Calculations on Ruddlesden-Popper Ba2ZrO4 (I4/mmm) with BSE on r²SCAN yield a X-ray linear dichroism (XLD) at the oxygen K edge of 1.59 Mb and an E_CBM − E_peak for the first O K-edge XANES peak (BSE) of 0.1 eV. With BSE on r²SCAN, we obtain for AgTaWO6 (Ima2) a X-ray linear dichroism (XLD) at the oxygen K edge of 1.04 Mb and an E_CBM − E_peak for the first O K-edge XANES peak (BSE) of 1.1 eV. Calculations on CeHf7O16 (P1) with BSE on r²SCAN yield a X-ray linear dichroism (XLD) at the oxygen K edge of 1.79 Mb and an E_CBM − E_peak for the first O K-edge XANES peak (BSE) of 1.6 eV. Calculations on hexagonal La2O2S (P-3m1) with BSE on r²SCAN yield a X-ray linear dichroism (XLD) at the oxygen K edge of 1.19 Mb and an E_CBM − E_peak for the first O K-edge XANES peak (BSE) of 0.8 eV. With BSE on r²SCAN, we obtain for monoclinic lanthanum cobalt gallium oxide (La2CoGaO6) (C2/m) a X-ray linear dichroism (XLD) at the oxygen K edge of 1.28 Mb and an E_CBM − E_peak for the first O K-edge XANES peak (BSE) of 1.0 eV. With BSE on r²SCAN, we obtain for mullite-type Al4Bi2O9 a X-ray linear dichroism (XLD) at the oxygen K edge of 2.71 Mb and an E_CBM − E_peak for the first O K-edge XANES peak (BSE) of 1.2 eV.